First-principles data

With ωB97M-V/SMD//B3LYP-D4 with no outer waters, we obtain for aqueous [Ga(C9H6NO)(H2O)4]²⁺ (octahedral, singlet, ligand bound by 1 phenolic O and 1 ring N; ligand, in any protonation state: 8-hydroxyquinolinate) a WBO(Ga–O, ligand phenolic) of 0.52, a ligand ring N–Ga Wiberg bond order of 0.45, a lowest Ga–OH2 Wiberg bond index of 0.36 and a largest Wiberg index between gallium and any aqua ligand of 0.39.